Crystal, Symmetry, System, Method, Remark, Result
monoclinic ZrO₂, -, Ga–Hf complex (GaZr–HfZr), PBE0, the host may rearrange around Ga_Zr–Hf_Zr(+1), ε(+/0) − E_v 0.85 eV
Ba₃Hf₂O₇, I4/mmm, interstitial H atom (Hᵢ), r²SCAN with HSE06 band edges, -, ε(+/−) − E_v 3.27 eV; E_c − ε(+/−) 1.92 eV